Simulation summary

Q: What does PBEsol with a finer k-mesh on r²SCAN+rVV10 geometries give for a shorted capacitor of polar (Pca21) Hf0.5Zr0.5O2 (001) between Ti-ended TiN(111) electrodes (8 cation planes thick, ordered alloy, rock-salt TiN strained to fit the film, abrupt single-domain model, polarization counted from cubic fluorite, with 1/6 O removed for each outermost cation at its top interface, at the top electrode) (remark: the same calculation in r2SCAN+rVV10 missed its lab check; a band edge is near the Fermi level in r2SCAN+rVV10, so carriers may spill into the film; electrons in the film probably pin an interface's barrier; includes any change in the interface's bonding)?
A: The change in the electron barrier on polarization switching (pointing away from the electrode minus toward it) is 0.47 eV.

Task: estimate the RPBE on r²SCAN+rVV10 geometries result for (001)-oriented polar orthorhombic Hf0.5Zr0.5O2 (space group Pca2_1) between short-circuited oxygen-terminated RuO2(100) electrodes (8 cation planes thick, ordered alloy, rutile RuO2 strained to fit the film, abrupt single-domain model, polarization counted from cubic fluorite, with 1/2 O added for each outermost cation at its top interface, at the top electrode) (remark: the same calculation in r2SCAN+rVV10 missed its lab check; sensitive to spin; includes any change in the interface's bonding).
Answer: change in the electron barrier on polarization switching (pointing away from the electrode minus toward it) 0.01 eV

Q: What does LDA on r²SCAN+rVV10 geometries give for a shorted capacitor of polar (Pca21) Hf0.5Zr0.5O2 (001) between Mo(110) electrodes (8 cation planes thick, ordered alloy, bcc Mo strained to fit the film, abrupt single-domain model, polarization counted from cubic fluorite) (remark: the same calculation in r2SCAN+rVV10 missed its lab check; includes any change in the interface's bonding)?
A: The change in the electron barrier on polarization switching (pointing away from the electrode minus toward it) is 0.07 eV.

Task: estimate the RPBE on r²SCAN+rVV10 geometries result for a shorted parallel-plate capacitor made of (0001)-oriented WZ Ga0.67Sc0.33N and (001)-oriented, iridium-terminated IrAl electrodes (8-cation-layer monodomain film, minority cations ordered in zigzag chains, sharp interfaces, CsCl-structure IrAl electrodes strained to the film lattice) (remark: the same calculation in r2SCAN+rVV10 missed its lab check; includes any change in the interface's bonding).
Answer: change in the electron barrier on polarization switching (pointing away from the electrode minus toward it) 0.18 eV